| crystal | symmetry | theory | remark | energy of formation [eV per atom] |
|---|---|---|---|---|
| orthorhombic Ti3Sn | - | r²SCAN+D3(BJ)+SOC | doubtful: it includes the strain energy of another functional's geometry | -0.36 |
| Cr2As | P4/nmm, no. 129 | r²SCAN | doubtful | 0.02 |
| Ti2W2Co3PtSi8 | C2/m, no. 12 | GGA-PBEsol | - | -0.44 |
| Sc3ZnGa3Ge2 | P-62m, no. 189 | PET-OMat-S (machine-learned potential) | - | -0.54 |